{"formula": "B2NP", "sg": "No. 122", "case": "-3.6% biaxial strain in the (001) plane", "xc": "SevenNet-l3i5 (machine-learned potential)", "volume [Å³ per atom]": 8.1}
{"formula": "Fr2NaGaF6", "sg": "No. 225", "xc": "LDA+SOC", "volume [Å³ per atom]": 15.9}
{"formula": "LiAl2", "sg": "Fm-3m", "xc": "DFT-LDA", "volume [Å³ per atom]": 16.9}
{"formula": "ZnSnF6", "sg": "No. 148", "xc": "r²SCAN+SOC", "volume [Å³ per atom]": 11.2}